Compound; Symmetry; Functional; Remark; Result
RbLiTeI₆; P312; HISS; without LO-TO splitting; highest optical phonon frequency at Γ 222 cm⁻¹
SrMg₂PtGa; I4mm; DFT-PBEsol; without LO-TO splitting; highest optical phonon frequency at Γ 274 cm⁻¹
CaLuSe₂; R3̄m; rVV10; -; ΔEf -1.77 eV/atom
Fe₃Sn₂Pb; P6̄m2; DFT-HSE06; -; computed Eg 0.00 eV